Q: What does r2SCAN meta-GGA give for a sheet of SnGeS3 in P21/c (2 layers)?
A: The electron affinity is 3.93 eV.

Q: What does r2SCAN meta-GGA give for a (010)-oriented YIn2N3 surface in Immm (9.7 Å slab) (remark: doubtful: it includes the strain energy of another functional's geometry)?
A: The surface energy is 0.99 J/m2.

Experiment gives undoped SiC (4H, P63mc) a band gap of 3.2 eV (300 K).
Task: estimate the HSE06 hybrid DFT result for a neutral C vacancy (site 2 of 2) in 4H-SiC in P63mc (72-atom cell).
Answer: calculated widest gap near the Fermi level 2.089 eV and calculated gap between filled and empty levels 0.000 eV

Task: estimate the DFT-LDA result for a neutral O monovacancy (VO) (site 2 of 6) in Mg2BiSb3O12 in Cmm2 (36 atoms per supercell, pure elements as reference) (remark: doubtful: it includes the strain energy of another functional's geometry).
Answer: formation energy 3.53 eV

Task: estimate the DFT (PBEsol) result for Zn3As2P4 in P-43m.
Answer: density of states within about 0.4 eV of the Fermi level 0.236 states/eV per atom

Q: What does DFT (PBEsol) give for a (001)-oriented eta-AuSn4 surface in Ccce (6.7 Å slab) (remark: doubtful)?
A: The density of states within about 0.2 eV of the Fermi level is 0.539 states/eV per atom.

Q: What does vdW-DF give for a sheet of MoSSe in Cm (5 layers) (remark: doubtful)?
A: The electron affinity is 4.53 eV.

Task: estimate the DFT (PBEsol) result for a (001) surface slab of ordered Hf0.5Zr0.5O2 (~8 Å thick ({101} of the parent tetragonal lattice)).
Answer: ionization potential 6.37 eV